Computed values

Within r2SCAN+rVV10, BiIRaSr [R3m] is found to have an effective mass of holes in the a–b plane of 1.8 m0 and a hole effective mass along the c axis of 2.7 m0.

BiCaIrO$_{6}$ [P$\bar{3}$1c] was studied in r²SCAN, where its average Bader charge of Ca equals 1.60 e, its average Bader charge of Bi equals 2.17 e, its average Bader charge of Ir equals 2.31 e and its average Bader charge of O equals -1.01 e.

AuCs$_{2}$F$_{4}$ [P4/mmm] was studied in r2SCAN shifted to the HSE06 gap, where its photon energy at which the direct absorption coefficient reaches 1 μm⁻¹ equals 2.94 eV, its computed absorption threshold measured from the band-gap energy equals 0.04 eV, its photon energy at which the direct absorption coefficient reaches 10 μm⁻¹ equals 6.05 eV, its linear absorption coefficient (direct transitions, 589 nm) equals 0.00 per μm and its maximum theoretical PV efficiency for a 0.5-micrometer-thick absorber (direct absorption only) equals 0.7 %.

Within r2SCAN+rVV10, BaCaI$_{6}$Tl$_{2}$ [R3] is found to have an I 5p-band center vs. VBM (occupied states) of -1.38 eV.